At the r²SCAN level, trigonal ZnPtF6 (P-31c, #163) (at 300 K) shows a lattice thermal conductivity of 5.3 W/(m K), a monoisotopic lattice thermal conductivity of 5.3 W/(m K), a κ_L at 100 nm grain size of 4.0 W/(m K), a thermal diffusivity due to phonons of 1.9 mm²/s, a C_V/V of 2.80 MJ/(m³ K) and a heat-capacity-weighted phonon–phonon linewidth in per cent of frequency of 2.6.
At the r²SCAN+U level, rhombohedral CoO (R-3m, #166) shows a mean Co on-site force constant of 169 N/m and a mean O on-site force constant of 148 N/m.